[LDA] a parallel bilayer of GeI2 in AbC AbC stacking, sites lettered from the bottom, anions in capitals (remark: not checked against measurements): interlayer spacing d (between the facing atomic planes) = 3.199 Å, interlayer shear mode (SM) frequency for rigid layers = 14.5 cm^-1, rigid-layer breathing mode frequency = 26.8 cm^-1
[rev-vdW-DF2] a parallel bilayer of Bi2SeTe2 in AbCaB CaBcA stacking, sites lettered from the bottom, anions in capitals (remark: not checked against measurements; sensitive to the choice of valence shells): interlayer spacing d (between the facing atomic planes) = 2.877 Å
[rev-vdW-DF2] a bilayer of HfSSe (Se-Hf-S from the bottom) on GaSe in AbbA BcA stacking, sites lettered from the bottom, anions in capitals, strained to a common lattice (remark: not checked against measurements; sensitive to the choice of valence shells): interlayer spacing d (between the facing atomic planes) = 3.135 Å
[rev-vdW-DF2] vertical stack of monolayer ZrS₂ (top) and polar monolayer CuBiP₂S₆ (bottom), cells: √3×√3 on 1×1, rotation: 30°, strained to fit: polar layer, its dipole: toward ZrS₂, its contact side: with Cu (remark: not checked against measurements): interlayer spacing d (between the facing atomic planes) = 2.990 Å, electrostatic potential step ΔV (upper minus lower vacuum) = 0.250 V
[optB86b-vdW] bilayer of H-MoSeTe (Se-Mo-Te from the bottom) in AbA BcB stacking, stacking order: bottom → top, anions: uppercase (remark: not checked against measurements; sensitive to the choice of valence shells): interlayer spacing d (between the facing atomic planes) = 3.263 Å
[r2SCAN+rVV10] a bilayer of PtSSe (Se-Pt-S from the bottom) on PtSSe (S-Pt-Se from the bottom) in AbC AcB stacking, sites lettered from the bottom, anions in capitals (remark: not checked against measurements): interlayer spacing d (between the facing atomic planes) = 3.096 Å, potential step (top vacuum minus bottom vacuum) = 75.3 mV, interlayer shear mode (SM) frequency for rigid layers = 16.4 cm^-1, rigid-layer breathing mode frequency = 25.4 cm^-1, site-averaged interlayer electrostatic potential difference φ_upper − φ_lower = 68.1 mV, electron transfer between the layers (positive when the upper layer gains electrons) = -2.42 ×10¹² cm⁻²
[rev-vdW-DF2] bilayer van der Waals heterostructure of MgBr₂ on GaSe with parallel AbbA BcA stacking, registry given bottom first, anions in caps, strained to a shared lattice constant a (remark: not checked against measurements; sensitive to the choice of valence shells): interlayer spacing d (between the facing atomic planes) = 3.289 Å
[optB86b-vdW] bilayer of GaSe-type Ga2SSe (S-Ga-Ga-Se from the bottom) on GaS in AbbA BaaB stacking, registry given bottom first, anions in caps, strained to a shared lattice constant a (remark: not checked against measurements; sensitive to the choice of valence shells): interlayer spacing d (between the facing atomic planes) = 3.145 Å
[optB86b-vdW] AbC AbC parallel bilayer, CdI₂-type ZnBr₂ on SnSe₂, registry given bottom first, anions in caps, strained to a shared lattice constant a (remark: not checked against measurements; sensitive to the choice of valence shells): interlayer spacing d (between the facing atomic planes) = 3.175 Å
[r2SCAN+rVV10] two-layer CdCl₂ in parallel orientation (bottom layer AbC, top layer BcA), stacking order: bottom → top, anions: uppercase: interlayer spacing d (between the facing atomic planes) = 2.978 Å, interlayer shear mode (SM) frequency for rigid layers = 17.0 cm^-1, rigid-layer breathing mode frequency = 32.5 cm^-1
[optB86b-vdW] AP-stacked bilayer of GaSe-structured InS with the AbbA BaaB stacking sequence, stacking order: bottom → top, anions: uppercase (remark: not checked against measurements): interlayer spacing d (between the facing atomic planes) = 2.979 Å, interlayer shear mode (SM) frequency for rigid layers = 14.4 cm^-1, rigid-layer breathing mode frequency = 27.9 cm^-1
[r2SCAN+rVV10] AbbA BaC-stacked antiparallel bilayer of CdI₂-type ZnCl₂ on GaS, registry given bottom first, anions in caps, strained to a shared lattice constant a (remark: not checked against measurements): interlayer spacing d (between the facing atomic planes) = 3.168 Å, potential step (top vacuum minus bottom vacuum) = 72.0 mV, interlayer shear mode (SM) frequency for rigid layers = 16.5 cm^-1, rigid-layer breathing mode frequency = 33.6 cm^-1, electron transfer between the layers (positive when the upper layer gains electrons) = -1.81 ×10¹² cm⁻²
[LDA] a bilayer of GaSe-type GaInSe2 (Se-In-Ga-Se from the bottom) on ZrSe2 in AbC AbbA stacking, sites lettered from the bottom, anions in capitals, strained to a common lattice (remark: not checked against measurements): interlayer spacing d (between the facing atomic planes) = 2.853 Å, potential step (top vacuum minus bottom vacuum) = 353.7 mV, interlayer shear mode (SM) frequency for rigid layers = 16.4 cm^-1, rigid-layer breathing mode frequency = 30.9 cm^-1
[LDA] PtSSe stacked AbC AcB on a SnS₂ layer, its Se side down and S side up (Se-Pt-S), registry given bottom first, anions in caps, strained to a shared lattice constant a (remark: not checked against measurements): interlayer spacing d (between the facing atomic planes) = 2.835 Å, potential step (top vacuum minus bottom vacuum) = -573.0 mV, interlayer shear mode (SM) frequency for rigid layers = 19.6 cm^-1, rigid-layer breathing mode frequency = 32.2 cm^-1